First-principles data

crystal; symmetry; case; functional; remark; energy of substitution [eV]
molybdenum(IV) sulfide; -; rhenium-on-molybdenum substitution in a sheet, site fraction 1/12; MACE-MPA-0+D3(BJ) (machine-learned potential); -; 1.2
monoclinic Ge₂SiN₄; Cc; gallium-on-germanium substitution (site 1 of 2), site fraction 1/8; LDA; doubtful: it includes the strain energy of another functional's geometry; 0.9
tetragonal GeFe₂O₄; I4₁/amd; aluminum-on-germanium substitution, site fraction 1/4; LDA; -; -3.6
hexagonal-diamond germanium; -; indium substitutional, site fraction 1/36; r2SCAN; doubtful: it includes the strain energy of another functional's geometry; 0.6